Q: What does PBEsol give for AlAs (F-43m) (in compression along [100], other stresses relaxed)?
A: The compressive Cauchy stress at a compressive strain of 0.8% is 0.55 GPa, the compressive Cauchy stress at a compressive strain of 2% is 1.33 GPa, the compressive Cauchy stress at a compressive strain of 4% is 2.55 GPa, the compressive Cauchy stress at a compressive strain of 6% is 3.60 GPa, the compressive Cauchy stress at a compressive strain of 8% is 4.47 GPa and the compressive Cauchy stress at a compressive strain of 10% is 5.20 GPa.

Q: What does r2SCAN-D4/SMD//B3LYP-D4 give for Si–Si bond cleavage in the SiGe cluster model SiF₃-Si(SiH₃)₂GeH₃ by F⁻ in aqueous solution (associative pathway, 3 additional explicit waters, etchant concentration 1 mol/L) (remark: this method missed its lab check; in ωB97M-V/SMD it lies below a neighboring minimum, so is no barrier from that side)?
A: The G(TS4) − G(separated reactants) at 25 °C (TS4 involving 2 H transfers) is -10.9 kJ mol⁻¹.

Task: estimate the r2SCAN-D4/SMD//B3LYP-D4 result for F⁻ attack on the germanium model cluster Ge(GeH₃)(OH)₂-GeH₃ with Ge–Ge bond rupture in aqueous solution (associative pathway, 2 additional explicit waters, etchant concentration 1 mol/L) (remark: this method missed its lab check).
Answer: G(reactant complex) − G(separated reactants) at 25 °C 5.4 kJ mol⁻¹, G(TS1) − G(separated reactants) for Ge–F formation at 25 °C 32.4 kJ mol⁻¹, relative free energy ΔG of the adduct IM1 at 25 °C (separated reactants taken as zero) 27.4 kJ mol⁻¹, Gibbs free energy of TS2 (Ge–Ge bond cleavage) relative to the separated reactants at 25 °C 84.3 kJ mol⁻¹, relative free energy of the bond-cleaved second intermediate bearing a new group on its center (25 °C, sum of isolated reactants set to zero) 73.8 kJ mol⁻¹ and free energy of the third activated complex (H transfer) relative to the sum of the individual reactant free energies at 25 °C 86.7 kJ mol⁻¹

Task: estimate the harmonic transition-state theory on r2SCAN+rVV10//rev-vdW-DF2 result for H loss from SiH₃Cl* to give SiH₂Cl* and H* on the Si-terminated (112) facet of tetragonal-phase MoSi₂ already carrying 8.1 Cl adatoms per nm² (simulation cell of 1.24 nm² in the surface plane) (remark: the same calculation in rev-vdW-DF2 missed its lab check on clean surfaces' barriers; the layer has a lower arrangement that the search missed; the surface itself rearranges; the layer rearranges into a higher form than its reference, and a lower one may exist; may include a further rebuilding of the surface).
Answer: decadic logarithm of the reactive sticking coefficient at 300 °C in the absence of blocking by the layer -15.8

Task: estimate the PBEsol on HSE06 geometries result for Be on Ga's site next to interstitial F in wurtzite GaN (P63mc) (charge -1, spin 1/2, about Cs symmetry, nucleus: Ga with 4 N at 1.92 to 1.96 Å, 1.92 Å from the atom with the most spin, mean of 2 alike) (remark: the isotropic part lacks core polarization).
Answer: A_iso(⁶⁹Ga) -40.1 MHz and axial hyperfine coupling constant b of ⁶⁹Ga (with A∥ = a + 2b) 0.90 MHz

Q: What does rev-vdW-DF2 give for H(ads) on TaSi₂(101̄2) (Si termination, Cl precoverage 5.2 nm⁻²) (simulation cell of 1.53 nm² in the surface plane) (remark: this method missed its lab check on clean surfaces)?
A: The E_f [reference species: H₂(g)] is -0.24 eV and the change in adsorption energy relative to the clean surface (positive = weaker binding) is 0.12 eV.

Task: estimate the r2SCAN with a full core hole result for an O atom (neighbours In at 2.05 Å (which has 5 O), In at 2.11 Å (6 O), In at 2.12 Å (5 O)) in amorphous In-Ga oxide (In:Ga = 3:1) (defect-free, quenched sample 8, 1 eV broadening, energy scale calibrated to ZnO's measured peak) (remark: such values missed their lab check; a learned potential made the glass).
Answer: O K-edge absorption threshold (taken at a cross-section of 0.25 Mb) 531.30 eV, normalized first moment of the O K-edge XAS spectrum over 528–548 eV 538.37 eV, O K-edge XAS peak position (1st of 5 peaks) 532.9 eV, absorption peak position E_peak at the O K edge (peak 2 of 5) 535.7 eV, O K-edge photoabsorption peak location (no. 3 of 5) 539.3 eV and location of the 4th of 5 maxima in the O K-edge absorption cross-section 541.4 eV

Q: What does harmonic transition-state theory on optB88-vdW//rev-vdW-DF2 give for SiH₂Cl₂* → SiH₂Cl* + Cl* on the Si-terminated NiSi₂(111) surface with 1.7 PF₃/nm² preadsorbed (simulation cell of 1.15 nm² in the surface plane) (remark: the same calculation in rev-vdW-DF2 missed its lab check on clean surfaces' barriers; an adsorbed state may be short-lived; only an estimate, as no saddle converged)?
A: The log10 of the rate constant of the forward reaction in s⁻¹ at 200 °C is 7.0, the log10 of the rate constant of the forward reaction in s⁻¹ at 300 °C is 7.9, the log10 of the rate constant of the forward reaction in s⁻¹ at 400 °C is 8.5 and the lg(k_rev/s⁻¹) at 300 °C, site-normalised, unit coverages is -0.9.